Simulation summary

With r2SCAN+U shifted to the HSE06 gap, we obtain for Rb3CaMn2F9 (P-3m1) a refractive index at long wavelengths of 1.48, an electronic permittivity of 2.20, a refractive index at 589 nm of 1.49, a birefringence at long wavelengths of 0.000, a birefringence at 589 nm of 0.000 and a Abbe number of 85.
With r2SCAN+U, we obtain for Bi2ZnFeO6 (P4mm) a states at the Fermi level per eV per atom of its element (Bi 6s) of 0.036, a states at the Fermi level per eV per atom of its element (Bi 6p) of 0.005, a states at the Fermi level per eV per atom of its element (Zn 3d) of 0.011, a states at the Fermi level per eV per atom of its element (Fe 3d) of 0.042 and a states at the Fermi level per eV per atom of its element (O 2p) of 0.082.
Calculations on O5PVZn (C2/c) with r2SCAN+U yield a mean Bader charge (Zn) of 1.37 e, a mean Bader charge (V) of 2.03 e, a mean Bader charge (P) of 3.87 e and a mean Bader charge (O) of -1.45 e.
Calculations on MnNi5 (Amm2) with r²SCAN yield a states at the Fermi level per eV per atom of its element (Mn 3d) of 0.22 and a states at the Fermi level per eV per atom of its element (Ni 3d) of 0.91.